tetragonal intermetallic LaScPd6 in P4/mmm was studied in HSE, where its DOS near EF (about ±0.4 eV) equals 0.236 states/eV per atom. Cd_Ag in orthorhombic silver sulfide AgS2 in Fmmm (1 in 10) was studied in r²SCAN, where its DOS near EF (about ±0.4 eV) equals 0.178 states/eV per atom. Within r²SCAN+SOC, tetragonal intermetallic CaIrSn3 in I4mm is found to have a DOS near EF (about ±0.4 eV) of 0.402 states/eV per atom. ZrNiCuAl in F-43m was studied in HISS, where its DOS near EF (about ±0.4 eV) equals 0.299 states/eV per atom. Neutral N_i in monoclinic intermetallic TiNbCo4 in C2/m (36-atom cell) was studied in HSE, where its DOS near EF (about ±0.4 eV) equals 0.720 states/eV per atom. Within GGA-PBEsol, Al_Fe in tetragonal iron nickel boride Fe2NiB2 in P4/mbm (1 in 16) is found to have a DOS near EF (about ±0.4 eV) of 0.773 states/eV per atom, a spin polarisation in the vicinity of the Fermi level of -15.94 %, a M_tot per cell of 23.31 μB and a maximum spin magnetic moment on a single atom of 1.600 μB. Ca_Ta (12-fold site) in tetragonal tantalum boride Ta3B2 in P4/mbm (1 in 18) was studied in r²SCAN, where its DOS near EF (about ±0.4 eV) equals 0.332 states/eV per atom. tetragonal intermetallic TaNb2Rh3 in P4/mmm was studied in optB88-vdW, where its DOS near EF (about ±0.4 eV) equals 0.816 states/eV per atom.